{"formula": "gas-phase ligand exchange between MoO2I2 and Al(CH3)3 to form MoO2(CH3)I and Al(CH3)2I", "xc": "r2SCAN-D4//ωB97X-D3(BJ)", "remark": "not checked against measurements", "reaction enthalpy ΔHr (298 K) [kJ mol⁻¹]": -30.9}
{"formula": "gas-phase reaction CH2C(NH2)NH2 → CH2CNH + NH3", "xc": "PBE0-D3(BJ)", "remark": "not checked against measurements", "heat of reaction, ΔH, at 298 K [kJ mol⁻¹]": 109.1, "reaction entropy change, ΔSr, at 298 K and 1 bar [J/(mol K)]": 158}
{"formula": "gas-phase reaction PdCp(allyl) + HF → PdCpF + propene", "xc": "r2SCAN-D4//PBE0-D3(BJ)", "remark": "not checked against measurements; a ground state's spin is unsure", "ΔrH(298 K) [kJ mol⁻¹]": 121.4}
{"formula": "gas-phase reaction Ru(C2H5)Cp(CO)2 → Ru(C2H5)Cp(CO) + CO", "xc": "optB88-vdW//PBE0-D3(BJ)", "remark": "the same calculation in ωB97M-V missed its lab check", "heat of reaction, ΔH, at 298 K [kJ mol⁻¹]": 169.6}